Simulation summary

hexagonal MoSe2(0001)/cubic CdS(110) interface; r²SCAN+rVV10 with HSE06 band edges; barrier height for holes going from MoSe2 to CdS 1.02 eV; barrier height for electrons going from CdS to MoSe2 0.308 eV
Pnma GeSe(100) on P21/c La2Si2O7(001); r²SCAN+rVV10 with HSE06 band edges; barrier height for holes going from GeSe to La2Si2O7 3.05 eV; barrier height for electrons going from La2Si2O7 to GeSe -2.56 eV
hexagonal InGaO3(11-20)/orthorhombic Sr2Ta2O7(010) interface; r²SCAN+rVV10 with HSE06 band edges; barrier height for holes going from InGaO3 to Sr2Ta2O7 0.461 eV; barrier height for electrons going from Sr2Ta2O7 to InGaO3 -0.599 eV
monoclinic Cu2GeSe3(010)/tetragonal Si3Ge(112) [diamond structure (110)] interface; r²SCAN+rVV10 with HSE06 band edges; barrier height for holes going from Cu2GeSe3 to Si3Ge 0.0667 eV; barrier height for electrons going from Si3Ge to Cu2GeSe3 -0.275 eV
tetragonal Ca4Bi2O(001)/tetragonal AgInTe2(001) interface; r²SCAN+rVV10 with HSE06 band edges; barrier height for holes going from Ca4Bi2O to AgInTe2 1.15 eV; barrier height for electrons going from AgInTe2 to Ca4Bi2O 1.28 eV
monoclinic Cu2SnS3(010)/tetragonal CuInS2(110) interface; r²SCAN+rVV10 with HSE06 band edges; barrier height for holes going from Cu2SnS3 to CuInS2 0.522 eV; barrier height for electrons going from CuInS2 to Cu2SnS3 -0.0635 eV
Fm-3m BaO(100) on Fd-3m La2Sn2O7(100); r²SCAN+rVV10 with HSE06 band edges; barrier height for holes going from BaO to La2Sn2O7 1.02 eV; barrier height for electrons going from La2Sn2O7 to BaO -0.195 eV
cubic SrTe(100)/cubic NaI(100) interface; r²SCAN+rVV10 with HSE06 band edges; barrier height for holes going from SrTe to NaI 1.79 eV; barrier height for electrons going from NaI to SrTe -0.483 eV
cubic Ge(100)/rhombohedral Sr3V2O8(0001) interface; r²SCAN+rVV10 with HSE06 band edges; barrier height for holes going from Ge to Sr3V2O8 3.95 eV; barrier height for electrons going from Sr3V2O8 to Ge -0.615 eV
orthorhombic Sr2Ge(001)/cubic KH(100) interface; r²SCAN+rVV10 with HSE06 band edges; barrier height for holes going from Sr2Ge to KH 3.64 eV; barrier height for electrons going from KH to Sr2Ge -0.0818 eV
tetragonal GdVO4(100)/orthorhombic Cu2ZnSiS4(010) interface; r²SCAN+rVV10 with HSE06 band edges (remark: 4f levels left out); barrier height for holes going from GdVO4 to Cu2ZnSiS4 -2.87 eV; barrier height for electrons going from Cu2ZnSiS4 to GdVO4 -1.11 eV
rhombohedral CdCN2(11-20)/monoclinic XeF4(10-2) interface; r²SCAN+rVV10 with HSE06 band edges; barrier height for holes going from CdCN2 to XeF4 2.50 eV; barrier height for electrons going from XeF4 to CdCN2 1.45 eV
cubic GaP(110)/monoclinic AlNbO4(20-1) interface; r²SCAN+rVV10 with HSE06 band edges; barrier height for holes going from GaP to AlNbO4 2.11 eV; barrier height for electrons going from AlNbO4 to GaP -0.793 eV
monoclinic Lu2Si2O7(110)/trigonal La2O3(0001) interface; r²SCAN+rVV10 with HSE06 band edges; barrier height for holes going from Lu2Si2O7 to La2O3 -1.17 eV; barrier height for electrons going from La2O3 to Lu2Si2O7 0.282 eV
cubic MgO(100)/trigonal MgI2(0001) interface; r²SCAN+rVV10 with HSE06 band edges; barrier height for holes going from MgO to MgI2 0.590 eV; barrier height for electrons going from MgI2 to MgO 3.14 eV
orthorhombic BaSiO3(001)/orthorhombic RuAs2(001) interface, fit 2; r²SCAN+rVV10 with HSE06 band edges; barrier height for holes going from BaSiO3 to RuAs2 -3.03 eV; barrier height for electrons going from RuAs2 to BaSiO3 2.43 eV
orthorhombic BaTiO3(100)/cubic SrZrO3(100) interface; r²SCAN+rVV10 with HSE06 band edges; barrier height for holes going from BaTiO3 to SrZrO3 0.0139 eV; barrier height for electrons going from SrZrO3 to BaTiO3 -1.32 eV
tetragonal Ba3In2O6(001)/cubic Cu2O(110) interface; r²SCAN+rVV10 with HSE06 band edges; barrier height for holes going from Ba3In2O6 to Cu2O -1.27 eV; barrier height for electrons going from Cu2O to Ba3In2O6 -1.10 eV
trigonal Mg3Sb2(0001)/cubic CeO2(111) interface; r²SCAN+rVV10 with HSE06 band edges; barrier height for holes going from Mg3Sb2 to CeO2 3.06 eV; barrier height for electrons going from CeO2 to Mg3Sb2 0.101 eV
tetragonal K2MgH4(001)/hexagonal CdS(10-10) interface; r²SCAN+rVV10 with HSE06 band edges; barrier height for holes going from K2MgH4 to CdS -0.674 eV; barrier height for electrons going from CdS to K2MgH4 1.74 eV
rhombohedral MoS2(0001)/tetragonal SnO(001) interface; r²SCAN+rVV10 with HSE06 band edges; barrier height for holes going from MoS2 to SnO -0.967 eV; barrier height for electrons going from SnO to MoS2 0.202 eV
cubic AlSb(110)/orthorhombic YAlO3(001) interface; r²SCAN+rVV10 with HSE06 band edges; barrier height for holes going from AlSb to YAlO3 3.64 eV; barrier height for electrons going from YAlO3 to AlSb -2.16 eV
orthorhombic PrScO3(001)/tetragonal CuInSe2(110) interface; r²SCAN+rVV10 with HSE06 band edges (remark: 4f levels left out); barrier height for holes going from PrScO3 to CuInSe2 -2.04 eV; barrier height for electrons going from CuInSe2 to PrScO3 3.28 eV
P-1 CaGe2O5(010) on C2/c Ta2O5(110), fit 2; r²SCAN+rVV10 with HSE06 band edges; barrier height for holes going from CaGe2O5 to Ta2O5 0.0303 eV; barrier height for electrons going from Ta2O5 to CaGe2O5 0.0136 eV